With HSE12s, we obtain for BeCd3Se2Te2 [#25] a lowest optical-branch frequency at the BZ center (negative for an imaginary mode) of 33.40 cm^-1.
With PBEsol, we obtain for In5P4Sb [Cm] (+1% uniaxial strain along [100]) a lowest optical-branch frequency at the BZ center (negative for an imaginary mode) of 40.27 cm^-1.
With r²SCAN, we obtain for Y2ZnC [#194] an atomic volume of 21.0 Å^3/atom.
Calculations on Ba2Sr3LaCa6 [#107] with HSE12s yield a calculated energy gap of 0.00 eV.